First-principles data

Crystal  Space group  System  Theory  Surface energy per unit area [J m-2]
Pu2Si3  Cmcm, No. 63  (010) face  r2SCAN  0.9